1. Al1 Cs2 F1 H4 [#123]: GGA-PBEsol formation energy -0.8 eV per atom
2. Nb2 Ni1 Se6 [#12]: HSE (remark: doubtful: it includes the strain energy of another functional's geometry) formation energy -0.8 eV per atom
3. As1 Bi1 Ge2 Sr4 Tl2 [#6]: GGA-PBEsol formation energy -0.6 eV per atom
4. KTaSe2 [P63/mmc]: GGA-PBEsol formation energy -1.0 eV per atom
5. As2Te3 [C2/m]: HSE06+D3(BJ) (remark: doubtful: it includes the strain energy of another functional's geometry) formation energy 0.0 eV per atom; vs experimental value: As2Te3 (monoclinic, C2/m): formation enthalpy -0.0781 eV/atom (298.15 K)
6. Co2 Ir1 [#227]: LDA formation energy 0.2 eV per atom
7. Ag2O [Pnma]: LAK (remark: doubtful: it includes the strain energy of another functional's geometry) formation energy -0.2 eV per atom; vs experimental value: Ag2O (Pn-3m): formation enthalpy -30.6 kJ/mol (298 K)
8. TiNi5 [F-43m]: r²SCAN formation energy -0.2 eV per atom
9. S1 Se3 Sn3 Te2 [#156]: rev-vdW-DF2 formation energy -0.3 eV per atom
10. Cl3 Np1 [#176]: r²SCAN formation energy -2.4 eV per atom; vs experimental value: formation enthalpy -904 kJ/mol (hexagonal, 298 K)
11. Cu1 Hf1 Li1 Sn4 Zr1 [#25]: MACE-MPA-0 (machine-learned potential) formation energy -0.3 eV per atom
12. Mn1 Ni6 [#166]: GGA-PBEsol formation energy 0.0 eV per atom
13. Mn1 Ni3 Pd1 [#107]: HSE (remark: doubtful: it includes the strain energy of another functional's geometry) formation energy -0.2 eV per atom
14. Mn2TaNbO8 [P2]: GGA-PBEsol formation energy -2.4 eV per atom
15. Pb5 S3 Se1 Te1 [#160]: SevenNet-l3i5 (machine-learned potential) formation energy -0.5 eV per atom
16. La1 O4 Y2 [#63]: HSE formation energy -3.4 eV per atom
17. CaNi3O4 [Pm-3n]: r²SCAN formation energy -1.6 eV per atom
18. Al8 Sn1 [#139]: HSE formation energy 0.1 eV per atom
19. Cr2 Hf1 N2 Ti1 [#6]: WC (remark: doubtful: it includes the strain energy of another functional's geometry) formation energy -0.9 eV per atom
20. Cd2 Hg1 Mg1 Te4 [#156]: PET-OMat-S (machine-learned potential) formation energy -0.5 eV per atom
21. H2AlCl5 [P1]: rev-vdW-DF2 formation energy -1.1 eV per atom
22. Ba1 Hf1 P2 [#166]: SCAN+rVV10 formation energy -1.3 eV per atom
23. Nb6InSn [Pm-3]: SevenNet-l3i5 (machine-learned potential) formation energy -0.1 eV per atom
24. Sc5Hf3N8 [R-3m]: GGA-PBEsol formation energy -2.1 eV per atom
25. Ta1 Zn2 [#227]: vdW-DF-cx (remark: doubtful: it includes the strain energy of another functional's geometry) formation energy -0.2 eV per atom
26. Mg1 Mn5 Te6 [#156]: HSE (remark: doubtful: it includes the strain energy of another functional's geometry) formation energy -0.8 eV per atom
27. Al6 Co1 Ni2 Pt3 [#6]: MACE-MPA-0 (machine-learned potential) formation energy -0.8 eV per atom
28. Ba1 Cd1 Ga2 Zn1 [#44]: PET-OMAD-S (machine-learned potential) formation energy -0.3 eV per atom
29. Co5 Mg1 V4 [#123]: MACE-MPA-0 (machine-learned potential) formation energy -0.1 eV per atom
30. ReWS2Se2 [Pm]: LDA (remark: doubtful: it includes the strain energy of another functional's geometry) formation energy -0.6 eV per atom
31. Cd2 O3 Zn1 [#164]: GGA-PBEsol formation energy -1.1 eV per atom
32. Hf1 Pb1 Se3 [#221]: MS2 formation energy -0.7 eV per atom